Computed values

| formula | space group | method | remark | result |
|---|---|---|---|---|
| CsMg2GaSe4 | I-42m | PBEsol | - | hole effective mass (harmonic mean over directions) 0.582 m₀; Voigt–Reuss–Hill shear modulus 12.93 GPa; Hill-averaged Young's modulus 34.59 GPa; VRH Poisson's ratio 0.338; longitudinal wave velocity of the polycrystalline aggregate 3.542 km s⁻¹ |
| Ti2Si3C5 | P3m1 | r2SCAN | doubtful | hole effective mass (harmonic mean over directions) 1.946 m₀ |
| CuYTe2 | R3m | r2SCAN | - | hole effective mass (harmonic mean over directions) 0.339 m₀ |
| Ca3Sc4O9 | R3 | PBEsol | doubtful | hole effective mass (harmonic mean over directions) 1.282 m₀ |
| Ag2HgGeS4 | I-4 | HSE06 | doubtful | hole effective mass (harmonic mean over directions) 0.393 m₀ |
| Sr2AuAs | R3m | r2SCAN | - | hole effective mass (harmonic mean over directions) 1.350 m₀ |
| CaGa2Se4 | Cccm | r2SCAN | doubtful | hole effective mass (harmonic mean over directions) 0.613 m₀ |
| BeMg2Zn2Te5 | R3m | r2SCAN | - | hole effective mass (harmonic mean over directions) 0.340 m₀ |
| ordered Sr2Se0.5S2.5 | Cm | OFR2 | - | hole effective mass (harmonic mean over directions) 0.509 m₀ |
| Na2In3Br5 | C2/m | rev-vdW-DF2 | - | hole effective mass (harmonic mean over directions) 1.080 m₀ |
| SrSnSeTe | Pmm2 | LDA | doubtful | hole effective mass (harmonic mean over directions) 0.128 m₀ |
| NaBTiO4 | I-4 | HSE06 | doubtful | hole effective mass (harmonic mean over directions) 3.189 m₀ |